Simulation summary

Calculations on melt-quenched amorphous Hf0.74Ti0.14La0.12O1.94 with r2SCAN+rVV10 (remark: a learned potential made the glass) yield a Cahill minimum lattice thermal conductivity at 300 K of 0.89 W/m·K, a high-temperature minimum thermal conductivity (Cahill model) of 0.98 W/m·K, a longitudinal sound velocity of 4.75 km/s and a transverse elastic wave velocity of 2.42 km/s.

With r2SCAN+rVV10, we obtain for melt-quenched amorphous Ge9S44Sb15Te32 (remark: a learned potential made the glass; its conductivities tend to be high) a Cahill minimum lattice thermal conductivity at 300 K of 0.29 W/m·K, a high-temperature minimum thermal conductivity (Cahill model) of 0.29 W/m·K, a longitudinal sound velocity of 2.44 km/s and a transverse elastic wave velocity of 1.32 km/s.

With r2SCAN+rVV10, we obtain for amorphous Ta74Ge26 oxide (remark: a learned potential made the glass) a Cahill minimum lattice thermal conductivity at 300 K of 0.77 W/m·K, a high-temperature minimum thermal conductivity (Cahill model) of 0.83 W/m·K, a longitudinal sound velocity of 4.09 km/s and a transverse elastic wave velocity of 2.26 km/s.

Calculations on melt-quenched amorphous Hf0.55La0.36Ta0.09O1.865 with r2SCAN+rVV10 (remark: a learned potential made the glass) yield a Cahill minimum lattice thermal conductivity at 300 K of 0.78 W/m·K, a high-temperature minimum thermal conductivity (Cahill model) of 0.85 W/m·K, a longitudinal sound velocity of 4.34 km/s and a transverse elastic wave velocity of 2.23 km/s.

Calculations on melt-quenched amorphous Hf0.58Nb0.2Y0.12La0.1O1.99 with r2SCAN+rVV10 (remark: a learned potential made the glass) yield a Cahill minimum lattice thermal conductivity at 300 K of 0.87 W/m·K, a high-temperature minimum thermal conductivity (Cahill model) of 0.95 W/m·K, a longitudinal sound velocity of 4.67 km/s and a transverse elastic wave velocity of 2.42 km/s.

With r2SCAN+rVV10, we obtain for melt-quenched amorphous Ge18P7Te75 (remark: a learned potential made the glass; its conductivities tend to be high) a Cahill minimum lattice thermal conductivity at 300 K of 0.24 W/m·K, a high-temperature minimum thermal conductivity (Cahill model) of 0.24 W/m·K, a longitudinal sound velocity of 2.22 km/s and a transverse elastic wave velocity of 1.20 km/s.

With r2SCAN+rVV10, we obtain for amorphous Zr51Ta34Al15 oxide (remark: a learned potential made the glass) a Cahill minimum lattice thermal conductivity at 300 K of 0.95 W/m·K, a high-temperature minimum thermal conductivity (Cahill model) of 1.1 W/m·K, a longitudinal sound velocity of 5.11 km/s and a transverse elastic wave velocity of 2.69 km/s.

With r2SCAN+rVV10, we obtain for melt-quenched amorphous Ge32Se28Te40 (remark: a learned potential made the glass; its conductivities tend to be high) a Cahill minimum lattice thermal conductivity at 300 K of 0.25 W/m·K, a high-temperature minimum thermal conductivity (Cahill model) of 0.25 W/m·K, a longitudinal sound velocity of 2.22 km/s and a transverse elastic wave velocity of 1.21 km/s.

With r2SCAN+rVV10, we obtain for melt-quenched amorphous In0.83W0.17O1.75 (remark: a learned potential made the glass) a Cahill minimum lattice thermal conductivity at 300 K of 0.81 W/m·K, a high-temperature minimum thermal conductivity (Cahill model) of 0.88 W/m·K, a longitudinal sound velocity of 4.47 km/s and a transverse elastic wave velocity of 2.22 km/s.

With r2SCAN+rVV10, we obtain for melt-quenched amorphous Ag13Ge19Sb38Te30 (remark: a learned potential made the glass; its conductivities tend to be high) a Cahill minimum lattice thermal conductivity at 300 K of 0.32 W/m·K, a high-temperature minimum thermal conductivity (Cahill model) of 0.33 W/m·K, a longitudinal sound velocity of 2.69 km/s and a transverse elastic wave velocity of 1.46 km/s.

With r2SCAN+rVV10, we obtain for melt-quenched amorphous Si19Te81 (remark: a learned potential made the glass; its conductivities tend to be high) a Cahill minimum lattice thermal conductivity at 300 K of 0.22 W/m·K, a high-temperature minimum thermal conductivity (Cahill model) of 0.23 W/m·K, a longitudinal sound velocity of 2.14 km/s and a transverse elastic wave velocity of 1.15 km/s.

Calculations on melt-quenched amorphous In0.64Zn0.22Sn0.14O1.46 with r2SCAN+rVV10 (remark: a learned potential made the glass) yield a Cahill minimum lattice thermal conductivity at 300 K of 0.90 W/m·K, a high-temperature minimum thermal conductivity (Cahill model) of 1.0 W/m·K, a longitudinal sound velocity of 5.05 km/s and a transverse elastic wave velocity of 2.46 km/s.

With r2SCAN+rVV10, we obtain for melt-quenched amorphous Sn0.39In0.22Zn0.22Al0.17O1.585 (remark: a learned potential made the glass) a Cahill minimum lattice thermal conductivity at 300 K of 0.98 W/m·K, a high-temperature minimum thermal conductivity (Cahill model) of 1.1 W/m·K, a longitudinal sound velocity of 5.37 km/s and a transverse elastic wave velocity of 2.72 km/s.

Calculations on melt-quenched amorphous Ge19S7Te74 with r2SCAN+rVV10 (remark: a learned potential made the glass; its conductivities tend to be high) yield a Cahill minimum lattice thermal conductivity at 300 K of 0.23 W/m·K, a high-temperature minimum thermal conductivity (Cahill model) of 0.23 W/m·K, a longitudinal sound velocity of 2.14 km/s and a transverse elastic wave velocity of 1.14 km/s.

With r2SCAN+rVV10, we obtain for melt-quenched amorphous Si–B–N–H (11 at.% Si, 39 at.% B, 27 at.% N and 23 at.% H, 2.801 g/cc) (remark: a learned potential made the glass; the glass is under strong stress) a Cahill minimum lattice thermal conductivity at 300 K of 2.0 W/m·K, a high-temperature minimum thermal conductivity (Cahill model) of 4.1 W/m·K, a longitudinal sound velocity of 12.1 km/s and a transverse elastic wave velocity of 7.08 km/s.

Calculations on melt-quenched amorphous SiZrAlOxNy (Si:Zr:Al = 54:25:21, O:N = 49:51) with r2SCAN+rVV10 (remark: a learned potential made the glass) yield a Cahill minimum lattice thermal conductivity at 300 K of 1.3 W/m·K, a high-temperature minimum thermal conductivity (Cahill model) of 1.6 W/m·K, a longitudinal sound velocity of 7.31 km/s and a transverse elastic wave velocity of 4.06 km/s.